Computed values

ZrSiTe (zirconium silicon telluride) (P4/nmm); r2SCAN+rVV10; density: 6.10 g/cm³; cohesive energy: 5.33 eV/atom; states at Fermi level: 0.21 per eV per atom; vs lab value: density 6.309 g/cm³ (tetragonal, X-ray density from lattice parameters)
NbNiAs2 (Pnma); r²SCAN; density: 8.11 g/cm³; energy above competing phases: 1 meV/atom; cohesive energy: 4.74 eV/atom; states at Fermi level: 0.38 per eV per atom
Fe2MnAl (I4/mmm); r²SCAN; density: 6.36 g/cm³; energy above competing phases: 86 meV/atom; cohesive energy: 4.14 eV/atom; states at Fermi level: 0.73 per eV per atom
KSi2O3N (P6_322); r²SCAN; density: 2.71 g/cm³; energy above competing phases: 14 meV/atom; cohesive energy: 5.76 eV/atom
Ag2F5 (P-1); r²SCAN; density: 5.30 g/cm³; energy above competing phases: -5 meV/atom; cohesive energy: 2.68 eV/atom
Y12Co6Cu (Im-3); r²SCAN; density: 5.48 g/cm³; energy above competing phases: 63 meV/atom; cohesive energy: 4.34 eV/atom; states at Fermi level: 0.71 per eV per atom
Rb2NaAlO3 (C2/m); r2SCAN+rVV10; density: 3.77 g/cm³; energy above competing phases: 33 meV/atom; cohesive energy: 4.33 eV/atom
Zn3Ga (Pm-3m); r²SCAN; density: 7.33 g/cm³; energy above competing phases: 66 meV/atom; cohesive energy: 1.75 eV/atom; states at Fermi level: 0.28 per eV per atom
AlGeTe (R-3m); vdW-DF-cx; density: 4.50 g/cm³; energy above competing phases: -28 meV/atom
LiMgN (lithium magnesium nitride) (F-43m); r²SCAN; density: 2.46 g/cm³; energy above competing phases: -66 meV/atom; cohesive energy: 3.47 eV/atom; vs lab value: LiMgN (antifluorite type): density 2.41 g/cm³
GdCu3Fe4O12 (Im-3); r2SCAN+U; density: 6.30 g/cm³; energy above competing phases: 35 meV/atom
Bi2Sn2Te5 (P-3m1); r2SCAN+rVV10; density: 7.11 g/cm³; energy above competing phases: 3 meV/atom; cohesive energy: 3.00 eV/atom
Zr2NbC3 (Immm); r²SCAN; density: 6.96 g/cm³; energy above competing phases: 7 meV/atom; cohesive energy: 7.67 eV/atom; states at Fermi level: 0.25 per eV per atom
VNiAs (Pnma); r²SCAN; density: 7.72 g/cm³; energy above competing phases: -22 meV/atom; cohesive energy: 4.57 eV/atom; states at Fermi level: 0.41 per eV per atom
WOsBe (Pnma); r²SCAN; density: 16.83 g/cm³; energy above competing phases: 248 meV/atom; cohesive energy: 6.62 eV/atom; states at Fermi level: 0.64 per eV per atom
yttrium monoaluminate perovskite; r²SCAN; density: 5.35 g/cm³; energy above competing phases: -2 meV/atom; cohesive energy: 6.88 eV/atom; vs lab value: density 5.35 g/cm³ (orthorhombic, single crystal, undoped)
B2 NiZn; r²SCAN; density: 8.90 g/cm³; energy above competing phases: 11 meV/atom; cohesive energy: 3.30 eV/atom; states at Fermi level: 0.39 per eV per atom
Mn7F16 (R-3); r2SCAN+U; density: 3.64 g/cm³; energy above competing phases: 30 meV/atom
Sc3Co8Sn (P3m1); r²SCAN; density: 7.28 g/cm³; energy above competing phases: 27 meV/atom; cohesive energy: 4.66 eV/atom; states at Fermi level: 0.74 per eV per atom
Ti2NbC3 (Pnma); r²SCAN; density: 5.90 g/cm³; energy above competing phases: -2 meV/atom; cohesive energy: 7.34 eV/atom; states at Fermi level: 0.25 per eV per atom
MoO(PO4) (Cc); r2SCAN+U; density: 3.96 g/cm³; energy above competing phases: 6 meV/atom; vs lab value: MoO(PO4) (P4/n): density 4.19 g/cm³ (single crystal, X-ray density, X-ray diffraction)
Pt5Al3 (Pbam); PBEsol; density: 15.24 g/cm³; energy above competing phases: -2 meV/atom; states at Fermi level: 0.32 per eV per atom; vs lab value: density 15.342 g/cm³ (X-ray)
alpha-Ta3Ge; r²SCAN; density: 14.79 g/cm³; energy above competing phases: 19 meV/atom; cohesive energy: 7.25 eV/atom; states at Fermi level: 0.61 per eV per atom; vs lab value: density 14.83 g/cm³ (Fe3P type, X-ray density, X-ray powder diffraction)
HfV3O9 (Cc); r2SCAN+U; density: 3.61 g/cm³; energy above competing phases: 51 meV/atom